{"formula": "AsLi2NaO4", "sg": "Pmn21, No. 31", "xc": "GW (G₀W₀@HSE06)", "calculated largest spacing between adjacent energy levels near the Fermi level [eV]": 7.830, "calculated energy of the lowest unoccupied state relative to the highest occupied state [eV]": 7.830}
{"formula": "6H-zinc sulfide", "case": "S-site Si (SiS) (site 1 of 3), 1 in 24", "xc": "optPBE-vdW", "remark": "doubtful: the moment doesn't fit the electron count, so bands are partly filled on this k-mesh", "calculated largest spacing between adjacent energy levels near the Fermi level [eV]": 0.867, "calculated energy of the lowest unoccupied state relative to the highest occupied state [eV]": 0.000, "measured": "undoped ZnS (6H, P63mc): band gap = 3.84 eV"}
{"formula": "In6Te2Se3S", "sg": "P3m1", "xc": "PBE0", "calculated largest spacing between adjacent energy levels near the Fermi level [eV]": 1.602, "calculated energy of the lowest unoccupied state relative to the highest occupied state [eV]": 1.602}
{"formula": "high-pressure clinoenstatite (magnesium metasilicate)", "sg": "C2/c, No. 15", "case": "Si-site Pb (PbSi), 25% Pb", "xc": "hybrid DFT (HSE06)", "calculated largest spacing between adjacent energy levels near the Fermi level [eV]": 3.713, "calculated energy of the lowest unoccupied state relative to the highest occupied state [eV]": 3.713, "measured": "undoped MgSiO3 (enstatite, Pbca): band gap = 8.8 eV (300 K, normal-incidence specular reflectance)"}